DFT results

We ran r²SCAN on HSE06 geometries on the S_N–Zr_Al complex in wurtzite aluminum nitride (P63mc) (charge -1, spin 1/2, about C1 symmetry, nucleus: S with 3 Al at 2.18 to 2.19 Å and 1 Zr at 2.42 Å, part of the defect, 2.42 Å from the atom with the most spin) (remark: the ground state is unsure) and found that its quadrupole coupling constant (QCC) eQV_zz/h for sulfur-33 is 3.72 MHz and its spin density integrated over the atom's Voronoi cell is 0.062 electrons. We ran PBEsol on HSE06 geometries on S on O's site next to interstitial H in monoclinic HfO2 (P21/c) (charge 0, spin 1/2, on the O site with 3 Hf at a mean 2.08 Å, about C1 symmetry, nucleus: S with 1 H at 1.84 Å and 3 Hf at 2.39 to 2.57 Å, part of the defect, 1.84 Å from the atom with the most spin) (remark: this charge is never the stable one) and found that its quadrupole coupling constant (QCC) eQV_zz/h for sulfur-33 is -19.6 MHz and its spin density integrated over the atom's Voronoi cell is 0.288 electrons.